DFT results

At the r2SCAN level, an O atom (neighbours Ga at 1.80 Å (which has 4 O), Zn at 1.91 Å (4 O), Zn at 1.92 Å (5 O); 3.78 Å from the defect) at an O vacancy (charge 0; the missing O was bonded to 2 Ga and 1 Zn; nearest metals Ga at 1.0 Å, Ga at 2.0 Å, Zn at 2.4 Å, Zn at 3.1 Å and Zn at 3.6 Å) in amorphous In-Ga-Zn-O (In:Ga:Zn = 1:3:6) (remark: not checked against measurements; a learned potential made the glass; with the core hole its sign may differ) shows a ΔEB(O 1s, initial state) with respect to the pristine-film O average of -0.24 eV and an initial-state chemical shift of the O 1s XPS binding energy from the same atom's defect-free value of -0.70 eV. According to PBE0-D3(BJ)//ωB97X-D3(BJ), the gas-phase dissociative electron attachment e⁻ + BMe2(dmae) → BMe(dmae) + CH3⁻ (dmae: 2-dimethylaminoethoxo) (remark: not checked against measurements) has a thermodynamic threshold (T = 0 K) of 4.01 eV. At the LDA on PBEsol geometries level, randomly distributed B_Al substitutional defects in nickel monoaluminide (NiAl) (space group Pm3̄m) (2.8 per 100 lattice sites, or 6% of the Al sites) (remark: many defects may have changed form on relaxing) shows a g(EF), electronic density of states per atom at the Fermi level of 0.38 states/(eV atom). At the RPBE on r2SCAN geometries level, antimony at the silicon position in titanium carbosilicide (Ti₃SiC₂) (space group P6₃/mmc) (remark: not checked against measurements) shows a heat of solution of antimony (references: bulk Sb and bulk Si) of 0.43 eV. According to PBEsol (partly with r2SCAN force constants) + T-matrix and Boltzmann transport, interstitial C in zinc-blende GaP (space group F-43m) (charge +1, 1 unpaired electron, no free-carrier scattering, 1e20 defects/cm³) (remark: the same calculation in r2SCAN missed its lab check on dopants that give free carriers; the defect's scattering is probably a little low; leaves out scattering by the defect's spin or reorientation; from a small supercell, whose images affect the defect strongly) has an average phonon-defect relaxation rate 1/τ at 0.5 THz, force-constant change only of 0.056 ns⁻¹, an average phonon-defect relaxation rate 1/τ at 1 THz, force-constant change only of 1.2 ns⁻¹, an average phonon-defect relaxation rate 1/τ at 1.5 THz, force-constant change only of 12 ns⁻¹, an average phonon-defect relaxation rate 1/τ at 2 THz, force-constant change only of 90 ns⁻¹ and an average phonon-defect relaxation rate 1/τ at 3 THz, force-constant change only of 64 ns⁻¹. At the r2SCAN level, an O atom (bonded to 2 In and 2 Ga; 3.59 Å from the defect) at interstitial H (charge -1; as a hydroxyl; nearest metals In at 2.7 Å, Zn at 2.7 Å, Ga at 2.8 Å, Zn at 2.8 Å and Zn at 3.3 Å) in amorphous In-Ga-Zn oxide (In:Ga:Zn = 5:1:6) (remark: such values missed their lab check; a learned potential made the glass; it may ionize in a larger cell; metals trap two of the electrons, and in HSE06 such forms are almost never as stable as charge +1) shows a NQCC C_Q for ¹⁷O of 3.14 MHz and an electric-field-gradient (EFG) asymmetry η of 0.70. At the HSE06 level, an O vacancy with one H 3.1 Å away (charge 0; as H on metal; the missing O was bonded to 3 In and 1 Zn; the metals nearest to the vacant site are In at 1.8 Å, In at 2.2 Å, In at 2.2 Å, In at 3.4 Å and In at 3.5 Å) in amorphous ternary oxide containing indium and zinc in a mole ratio of 2 to 1 (remark: not checked against measurements; a learned potential made the glass; the structure isn't a minimum in HSE06) shows an energy relative to the average of the two neighboring charge states (positive if this form is never stable) of 1.90 eV. At the RPBE//r2SCAN+rVV10 level, the reaction O-H* + SiMeCl3 → O-SiMeCl2* + HCl (first ligand exchange) on hydroxylated Al₂O₃(0001) of the α phase, with 15.3 bridging OH groups per nm² (1.37 nm² cell) (remark: not checked against measurements) shows an E(pre-reaction complex) − E(surface) − E(gas-phase reactant) of 0.18 eV, a reaction energy from separated reactants to separated products of 0.61 eV and a reaction energy from separated reactants to separated products at the most favorable site found of 0.56 eV. According to r2SCAN+rVV10, the etch step (*C)2CH2 + H(g) → (*C)CH3 + *C• (H• breaking the C-C back bond; once the site has reacted with 1 H2) on C(111):H diamond surface, one H per top C atom (0.88 nm² cell) (remark: this method missed its lab check on barriers; its electronic state is in doubt; semilocal DFT tends to lower or remove radicals' barriers) has an activation energy of the reverse reaction of 2.33 eV. According to r2SCAN on HSE06 geometries, osmium at the zinc position in B4 zinc monoxide (charge +3, spin 1/2, about Cs symmetry, nucleus: O with 1 Os at 2.02 Å and 3 Zn at 2.06 to 2.08 Å, 2.02 Å from the atom with the most spin) (remark: in a test radical the isotropic part was over 25% off the all-electron value) has an isotropic hyperfine interaction with the oxygen-17 nucleus of -9.22 MHz and an anisotropic part b of the ¹⁷O hyperfine interaction (A∥ = a_iso + 2b) of -9.59 MHz. At the r2SCAN on HSE06 geometries level, the aluminum-manganese pair (Al_Ga–Mn_Ga) in wurtzite gallium mononitride (charge +1, spin 3/2, about C1 symmetry, nucleus: Al with 4 N at 1.88 to 1.90 Å, part of the defect, 3.21 Å from the atom with the most spin) (remark: the isotropic part lacks core polarization) shows a ²⁷Al isotropic hyperfine coupling constant of 6.81 MHz and a b(²⁷Al) = (A∥ − A_iso)/2 of 0.77 MHz. According to r2SCAN, Al:CdS in the wurtzite (P6₃mc) structure at [Al] = 2.8×10²⁰ cm⁻³, i.e. 1.39% of the Cd sites (periodic array of neutral dopants, at the undoped r2SCAN+rVV10 lattice) (remark: not checked against measurements) has a SOC-induced change in EF − E_CBM (undoped host, rigid-band approximation, same electron concentration) of -0.001 eV. According to r2SCAN, Si-doped InAlP₂ (P-4m2, 6.25% of Al sites substituted, 6.8×10²⁰ cm⁻³) (ordered alloy, periodic array of neutral dopants, at the undoped r2SCAN lattice, no spin-orbit coupling) (remark: not checked against measurements; the sampled k-points may miss some valleys) has a Fermi energy above the conduction band edge for jellium doping of the pure host to the same electron density of 0.267 eV. According to rev-vdW-DF2, the band of the bend of OH bonded to Si (the lower in wavenumber of 2 such; one mode per cell) at the reacting site before the step O-Ru(C5H5)* + H2O + H2O → O-Ru(OH)* + CpH + H2O (earlier: RuCp2 binds at O-H and loses Cp as CpH) on OH-terminated α-cristobalite SiO₂(101) with 4.9 single Si-OH groups per nm² (1.6 nm² cell) (remark: not checked against measurements) has an infrared intensity I⊥ (per cell, field perpendicular to the surface plane) of 10 km/mol. According to PBEsol on HSE06 geometries, the boron-nitrogen pair (B_Si–N_O) in sinoite (disilicon dinitride oxide) (charge -1, spin 1/2, about C1 symmetry, nucleus: N with 1 B at 1.60 Å and 2 Si at 1.71 Å, 2.52 Å from the atom with the most spin) has an isotropic ¹⁴N hfcc of 4.19 MHz, an axial part b of the ¹⁴N hyperfine interaction (A∥ = a_iso + 2b) of 3.16 MHz, an e²Qq/h (¹⁴N) of -2.00 MHz and a site spin magnetisation (Voronoi-cell integration) of 0.059 electrons. According to HSE06 ΔSCF, an added O atom (bonded to 2 Si at 1.59 to 1.78 Å with an angle of 134°; 0.5 Å into the amorphous Si4O5N2 from the interface) at a Si dangling bond (backed by three Si, a model of the Pb1 centre) with added O (charge -1; 0.2 Å into the Si from the interface) in a stack of Si4O5N2 on Si(001) (remark: atoms' shifts narrowly missed their lab check; one small model of the interface) has an O 1s core-electron binding energy shift (ΔCEBE), zeroed at the interior average of the amorphous Si₄O₅N₂ film without the defect of -3.14 eV. At the r2SCAN level, an O atom (bonded to 2 In, 1 Ga and 1 Zn; 3.46 Å from the defect) at an O vacancy holding one H (charge +1; as H on metal; the missing O was bonded to 2 In and 1 Ga; nearest metals In at 1.9 Å, In at 2.1 Å, Ga at 2.8 Å, Zn at 3.3 Å and Ga at 3.4 Å) in amorphous In-Ga-Zn-O (In:Ga:Zn = 1:3:2) (remark: not checked against measurements; a learned potential made the glass; without the cell's charged background, about 0.2 eV higher per unit of positive charge; with the core hole its sign may differ) shows a ΔEB(O 1s, initial state) with respect to the pristine-film O average of 0.24 eV and an initial-state chemical shift of the O 1s XPS binding energy from the same atom's defect-free value of 0.14 eV. According to HSE06, an N dangling bond back-bonded to two Si with H added, near the interface of Si₃N₄ with the polar faces of Al₀.₂₅Ga₀.₇₅N (1.8 Å into the amorphous Si3N4 from interface 2, the N face, (000-1), of Al0.25Ga0.75N against Si3N4) (remark: one site in one model; a lower structure may be missing; the defect moves or rebonds away from this site; not checked against measurements) has an Eb,H (positive if bound) w.r.t. interstitial H 5.7 Å into amorphous Si₃N₄ at EF = EC(Al₀.₂₅Ga₀.₇₅N) of -0.34 eV. At the rev-vdW-DF2 level, the band of the C-H stretch of CH3 bonded to Ru and Si (the lower in wavenumber of 2 such; 2 modes per cell) at the reacting site before the step SiMe3* → SiMe2* + Me* (earlier: SiMe3(NMe2) dissociates at its bond to NMe2) on clean Ru(0001) (1.0 nm² cell) shows a mean bond length ⟨r⟩ of the stretching bonds of 1.136 Å. According to HSE06-D3(BJ) on r2SCAN+rVV10 geometries, a bilayer of WSiGeN4 (N-Si-N-W-N-Ge-N from the bottom) in AbBcBbA BcCaCcB stacking (sites lettered from the bottom, anions in capitals) (remark: not checked against measurements) has a potential step (top vacuum minus bottom vacuum) of -909.5 mV. At the dielectric-dependent range-separated hybrid r2SCAN level, F-for-Se substitution in suspended single-layer GeSe with puckered (phosphorene-like) structure (remark: the defect holds the carrier little better than the perfect sheet does; the same atoms are lower as another defect; an unsure charge correction; such values missed their lab check) shows an E(-/2-) - E_VBM of 2.42 eV, an E_CBM - E(-/2-) of 0.23 eV and a position of the -1/-2 defect transition level relative to E_vac of -3.09 eV. At the PBEsol (partly with r2SCAN force constants) + T-matrix level, H on C's site in 4H-SiC (space group P63mc) (4H polytype, quasi-cubic (k) C site, charge -1, H relaxed off the site) (remark: not checked against measurements; the defect's scattering is probably a little low; a charged defect's resonance can depend on the cell's size; from a small supercell, whose images affect the defect strongly; rough, as a distortion around the defect is nearly unstable) shows a f_res,min from the phonon scattering phase shifts, sharp or broad resonance of 3.4 THz. At the HISS level, an O vacancy with added 2 H near the interface of SiO2 on the polar faces of 4H-SiC (0.7 Å into the amorphous SiO2 from interface 2, the C face, (000-1), of 4H-SiC against SiO2) (remark: one site in one model; not checked against measurements) shows a binding energy of 2 H relative to free atoms (positive = bound), in charge state 0 before and after of 6.68 eV, a binding energy (positive if bound) relative to 2 free H atoms (Fermi level at the VBM of 4H-SiC) of 6.68 eV, a binding energy (positive if bound) relative to 2 free H atoms (Fermi level at mid-gap of 4H-SiC) of 6.68 eV and a binding energy (positive if bound) relative to 2 free H atoms (Fermi level at the CBM of 4H-SiC) of 6.68 eV. According to HSE06, Si on Al's site next to Y on Al's site in wurtzite AlN (space group P63mc) (in its lowest form at each charge) (remark: not checked against measurements) has a ΔE_form at ε_vol = -1.5% (hydrostatic), q = +1, EF at VBM of 180 meV, a ΔE_form at ε_vol = +1.5% (hydrostatic), q = +1, EF at VBM of -174 meV, a change in defect formation energy at -2% biaxial strain in the (001) plane for charge state +1, with the Fermi level at the VBM of 280 meV, a change in defect formation energy at +2% biaxial strain in the (001) plane for charge state +1, with the Fermi level at the VBM of -285 meV, a change in defect formation energy at -1% strain under uniaxial stress along [100] for charge state +1, most favorable orientation, Fermi level at the VBM of 33 meV and a change in defect formation energy at +1% strain under uniaxial stress along [100] for charge state +1, most favorable orientation, Fermi level at the VBM of -73 meV.